DFT results

HSE06 predicts that Pt substituting for Pb (PtPb) in ordered PbZr0.5Ti0.5O3 in R3m (at the 3a Wyckoff position with 9 O nearest neighbours, average distance 2.77 Å) has a distance from the Pt atom to its nearest neighbour, O (charge +4) of 1.91 Å, a displacement of the Pt atom from the lattice site (charge +4) of 1.57 Å, a distance from the Pt atom to its nearest neighbour, O (charge +2) of 2.01 Å, a displacement of the Pt atom from the lattice site (charge +2) of 1.98 Å, a distance from the Pt atom to its nearest neighbour, O (charge 0) of 2.02 Å and a displacement of the Pt atom from the lattice site (charge 0) of 1.51 Å.